Q: What does r²SCAN+rVV10 give for RbCuHfTeS2 (space group Cmcm)?
A: The occupied Te 5s band centre relative to the VBM is -12.08 eV, the number of 5p electrons per tellurium atom in filled states is 4.7, the occupied Te 5p band centre relative to the VBM is -3.53 eV, the number of 3p electrons per sulfur atom in filled states is 4.8 and the occupied S 3p band centre relative to the VBM is -4.31 eV.

Task: estimate the r²SCAN+rVV10 result for SrAgScTe2Se (space group Cmcm).
Answer: energy separation between the two highest valence bands 0.11 eV

Q: What does r²SCAN+rVV10 give for Sr5Ge2Te2 (space group Cmce)?
A: The mean Sr Bader volume is 21.3 Å³, the mean Ge Bader volume is 42.3 Å³ and the mean Te Bader volume is 51.4 Å³.

Task: estimate the r2SCAN meta-GGA result for MgPd9In2 (space group P4/mmm).
Answer: shear modulus μ 37.3 GPa, Young's modulus E 103 GPa, Poisson ratio (ν) 0.39, volumetric mass density 10.7 g/cm³, inverse volume compressibility 154 GPa and universal anisotropy index A^U 3.3

Task: estimate the r2SCAN meta-GGA result for Co2Pd6Cu (space group Fmmm).
Answer: magnitude of CQ(Cu) 5.91 MHz and highest zero-field quadrupole resonance frequency of the Cu nuclei 3.21 MHz

Q: What does r2SCAN meta-GGA give for Ag2Au7Al2 (space group Imm2)?
A: The shortest Au–Al bond length is 2.61 angstrom and the shortest Ag–Au bond length is 2.80 angstrom.

Task: estimate the r2SCAN meta-GGA result for Y5Cu4Al (space group P4/mmm).
Answer: absorption cross section per unit volume of a small sphere in water from 400 to 700 nm 22 μm²/μm³ and absorption cross section per unit volume of a small sphere in water from 700 to 1350 nm 8.2 μm²/μm³

Task: estimate the r2SCAN meta-GGA result for Co3GeSi2 (space group P6/mmm).
Answer: stiffness coefficient c11 377 GPa, stiffness coefficient c12 131 GPa, stiffness coefficient c13 89.8 GPa, stiffness coefficient c33 408 GPa and stiffness coefficient c44 113 GPa

Q: What does r2SCAN meta-GGA give for La2NiIn10 (space group I4/mmm)?
A: The mean La Bader volume is 27.4 Å³, the mean Ni Bader volume is 17.0 Å³ and the mean In Bader volume is 26.6 Å³.

Task: estimate the r²SCAN+rVV10 result for YCl3·6H2O (space group P2/c).
Answer: energy above the convex hull 0.0 meV per atom, cohesive energy of the solid 3.85 eV atom⁻¹ and volumetric mass density 2.14 g/cm³

Q: What does HSE06 hybrid DFT give for CsSb2Br7 (space group P-1)?
A: The calculated VBM–CBM gap is 3.4 eV.

Q: What does r²SCAN+rVV10 give for K3BS3 (space group P21/c)?
A: The energy above the convex hull is 0.0 meV per atom, the cohesive energy of the solid is 3.85 eV atom⁻¹ and the volumetric mass density is 2.10 g/cm³.

Q: What does r²SCAN+rVV10 give for Rb3Ac3PuS8 (space group R-3m)?
A: The average partial charge on rubidium by Bader partitioning is 0.82 e, the average partial charge on actinium by Bader partitioning is 2.07 e, the average partial charge on plutonium by Bader partitioning is 2.00 e and the average partial charge on sulfur by Bader partitioning is -1.33 e.

Q: What does r2SCAN meta-GGA give for Sc8AsSe3S4 (space group R-3m)?
A: The shortest Sc–S bond length is 2.57 angstrom, the shortest Sc–As bond length is 2.69 angstrom and the shortest Sc–Se bond length is 2.77 angstrom.

Task: estimate the r2SCAN meta-GGA result for the 119Sn Mössbauer effect in LaCu2Sn2 (space group C2/m).
Answer: Sn Mössbauer isomer shift with respect to CaSnO3 or SnO2 1.82 mm/s, Sn quadrupole splitting -1.53 mm/s, main component Vzz of the EFG tensor at Sn 17.3 ×10²¹ V/m² and electric field gradient asymmetry η at the tin nucleus 0.66

Q: What does r²SCAN+U give for CuTa2O6 (space group Imm2)?
A: The energy above the convex hull is 67 meV per atom, the volumetric mass density is 7.97 g/cm³ and the formation energy with SOC is -2.603 eV atom⁻¹.